Computed values

Formula; Symmetry; Case; Method; Remark; Result
amorphous gallium zinc oxide with an atomic Ga:Zn ratio of 2:1; -; "O atom (bonded to 2 Ga and 1 Zn; 2.62 Å from the defect) at interstitial H (charge -1; as H on metal; nearest metals Ga at 1.6 Å, Ga at 2.5 Å, Zn at 2.6 Å, Ga at 2.9 Å and Ga at 3.1 Å)"; r2SCAN meta-GGA; "such values missed their lab check; a learned potential made the glass; usually not the lowest form at this charge"; "quadrupole coupling C_Q of ¹⁷O 5.54 MHz; field-gradient asymmetry η 0.11"
Mo1 P1; P-6m2; unsupported (0001) film with a thickness of 3.02 nm, made, 19 atomic layers, both faces Mo-terminated, with 5.5 F atoms/nm² adsorbed in an ordered layer on the top face, 300 K, current along [11-20]; r2SCAN meta-GGA; not checked against measurements; "ballistic conductance per width 21.0 G₀/nm; ballistic conductance per cross-sectional area 0.537 ×10¹⁵ S/m²; ratio to the bulk's ballistic conductance per area 0.896; ratio to the bulk's conductivity (at the same constant relaxation time) 0.579; ratio to the clean film's ballistic conductance (along the same crystal direction) 0.940"
C substituting for O, with extra H, close to the interface of amorphous Al2O3 with bixbyite-type In2O3(001); -; 2.5 Å into the bixbyite In2O3 from interface 1; HSE06 hybrid DFT; "one site in one model; the passivant doesn't stay bonded at the defect; its depth differs with its charge"; net spin moment (charge state +3) 0.00 μB
amorphous indium gallium oxide with an atomic In:Ga ratio of 1:1; -; "O atom (bonded to 3 In; 2.83 Å from the defect) at an O vacancy (charge +2; the missing O was bonded to 1 In and 2 Ga; nearest metals In at 2.2 Å, Ga at 2.4 Å, Ga at 2.8 Å, In at 2.9 Å and In at 3.4 Å)"; r2SCAN meta-GGA; "not checked against measurements; a learned potential made the glass; includes a lasting rearrangement of the glass; without the cell's charged background, about 0.2 eV higher per unit of positive charge; with the core hole its sign may differ"; "initial-state O 1s binding-energy shift (relative to its element's mean in the defect-free film) -0.14 eV; initial-state O 1s binding-energy shift (relative to the same atom without the defect) 0.29 eV"
clean platinum (111) surface; -; ordered monolayer of the amine C10H6F17N (R-NH2 → RNH2*, R = 1H,1H,2H,2H-perfluorodecyl), 3 molecules per nm², 1 per cell; rev-vdW-DF2; this kind of calculation missed its lab check; monolayer thickness (from the uncoated surface's top atom to the molecules', not counting H) 11.9 Å
Si2 Ti1; Cmcm; iron interstitial defect; optB86b-vdW on r2SCAN geometries; not checked against measurements; solution energy (against bulk Fe) -0.03 eV
W_Hf near the a-HfO2/monolayer WS2 interface; -; 2.8 Å into the amorphous HfO2 from interface 1, at a site bonded to 6 O; HISS; "one site in one model; one charge is only metastable; not converged with the cell's size; the same calculation in HSE06 missed its lab check"; transition level above valence band of monolayer WS2 (+1/0) 3.17 eV
fully passivated Ge(100)-2×1 with one OH on each dimer atom along one side of the row and one H on each along the other; -; "band of the C-C stretch of CH3 bonded to C (mixed with the N-C stretch of CH3 bonded to N; N-C stretch of CH2 bonded to C and N; the 2nd highest in wavenumber of 3 such; one mode per cell) at the reacting site after the step O-H* + Hf(NEtMe)4 → O-Hf(NEtMe)3* + HNEtMe, 1.3 nm² cell"; r2SCAN+rVV10; the product may have lower forms; "mean length of the stretching bonds 1.525 Å; Cartesian force constant between the bond's two atoms (along the bond) 17.5 eV/Å²; share of the named motion in the band 31 %"
amorphous Ga2O3; -; O atom (bonded to 3 Ga at 1.83 to 2.02 Å), defect-free, quenched sample 6; LAK on r2SCAN geometries; "such values missed their lab check; a learned potential made the glass"; quadrupole coupling C_Q of ¹⁷O 5.25 MHz
the reaction Cu(hfac)(vtms)* → Cu(vtms)* + hfac* on Al-terminated θ-CuAl2(001) precovered with 13.7 H per nm²; -; 1.83 nm² cell, hfac: hexafluoroacetylacetonate, vtms: vinyltrimethylsilane, SiC5H12; RPBE//rev-vdW-DF2; "the surface itself rearranges; the layer rearranges into a higher form than its reference, and a lower one may exist; may include a further rebuilding of the surface; it binds differently on the clean surface; the top lies below the separated reactants or products"; energy of the transition state less that on the clean surface, both relative to the gas 1.03 eV
W substituting for Ga, with H added, near the a-HfO2/a-InGaZnO4 interface; -; 6.1 Å into the amorphous InGaZnO4 from interface 1; HSE06 hybrid DFT; "one site in one model; includes a wider rearrangement of the stack; an unsure charge correction; not checked against measurements"; passivation reaction energy (negative if exothermic) exchanging atoms with H2 molecules (Fermi level at mid-gap of amorphous InGaZnO4) -1.98 eV
otherwise uncovered (10-10) surface of AlN; -; "reaction Ga(CH3)2* + H* → GaCH3* + CH4(g) (elimination from an adsorbed fragment; the group's CH3 leaves with the other site's H) at two bonded surface atoms (Al-H and N-Ga(CH3)2), 1.23 nm² cell"; RPBE//r2SCAN+rVV10; "not checked against measurements; the surface rearranged as it relaxed"; "reaction energy (to the separated products) 0.38 eV; reaction energy (to the adsorbed products, before desorption) 0.48 eV; desorption energy of the gaseous product -0.10 eV"
amorphous In-Ga-Zn oxide (In:Ga:Zn = 2:3:1); -; "O atom (bonded to 2 Ga and 1 Zn; 2.48 Å from the defect) at interstitial H (charge -1; as H on metal; nearest metals Ga at 1.7 Å, In at 2.2 Å, Ga at 2.8 Å, Zn at 2.9 Å and In at 3.0 Å)"; r2SCAN meta-GGA; "not checked against measurements; a learned potential made the glass; usually not the lowest form at this charge; includes a lasting rearrangement of the glass; without the cell's charged background, about 0.2 eV higher per unit of positive charge; with the core hole its sign may differ"; "initial-state O 1s binding-energy shift (relative to its element's mean in the defect-free film) -0.07 eV; initial-state O 1s binding-energy shift (relative to the same atom without the defect) -0.03 eV"
In-Ga-Zn oxide (amorphous, 1:1:2 metal atomic ratio); -; "O atom (bonded to 4 Zn; 3.10 Å from the defect) at an O vacancy holding two H (charge 0; as two H on metals; the missing O was bonded to 1 In, 1 Ga and 2 Zn; nearest metals In at 2.1 Å, Zn at 2.1 Å, Zn at 2.1 Å, Ga at 2.5 Å and Zn at 3.4 Å)"; HSE06 on r2SCAN geometries; "such values missed their lab check; a learned potential made the glass"; quadrupole coupling C_Q of ¹⁷O -1.08 MHz
TS1 structure for attack of H3PO4 on Ti(OH)F2-OTi(OH)3 (a molecular model of TiO2) leading to Ti–O cleavage in water; -; "3 further explicit waters, etchant at 1 mol/L, a path on which the metal first binds the new group; at this point: Ti-O forms"; B3LYP-D4/C-PCM; -; "Ti-O distance (bond to the leaving group) 1.853 Å; magnitude of the imaginary frequency 79 cm-1; Ti-O distance (forming bond) 2.754 Å; angle between the forming bond and the bond to the leaving group 76 degrees"
substrate-free Hf0.5Zr0.5O2 film with a thickness of 6 cation layers, cut parallel to the (001) plane of the polar Pca21 crystal; -; polar axis c, Hf and Zr in alternate planes, with 1 HCl taken up on each face per 26 Å² cell, faces named by its polarization as cut; r2SCAN+rVV10; "not checked against measurements; the film left that phase as it relaxed, and what it became depends on the search"; "mean bond length of O bound to 3 cations (at the polarization's negative face) 2.06 Å; mean Bader charge of O bound to 3 cations (at the polarization's negative face) -1.28 e"